DFT results

When Ca2CuFeO4 (P4/mmm) (+3.6% biaxial strain in the (001) plane, other dimensions held) is calculated with rigid-ion Morse (force field) (remark: doubtful: it relaxed to a cell whose proportions differ from the given one's by over 8%), the energy relative to the unstrained cell is 42.19 meV/atom and the mean in-plane stress, positive in tension is 15.20 GPa. When Cd5S3SeTe (Imm2) (at 2 GPa) is calculated with mBJ, the calculated band gap is 1.70 eV.